When the reaction N-H* + Ru(EtCp)(dmpd) → N-Ru(dmpd)* + EtCpH (Ru(EtCp)(dmpd) = (2,4-dimethylpentadienyl)(ethylcyclopentadienyl)ruthenium) on AlN(0001) with 75% of the surface Al atoms bearing NH2 and 25% bearing NH3 (simulation cell cross-section 1.00 nm²) is calculated with r2SCAN+rVV10 (remark: the polar slab has an unscreened field), the length of the new Ru-N bond in the product is 1.90 Å.

We ran r2SCAN+rVV10 on the reaction N-H* + RuCp2 → N-Ru(C5H5)* + CpH (first ligand exchange) on β-Si3N4(0001) substrate with reactive-site densities of 6.0 NH2/nm² and 6.0 NH/nm² (periodic surface cell, 1.50 nm²) and found that its Ru-N bond length of the newly formed bond in the product is 1.90 Å.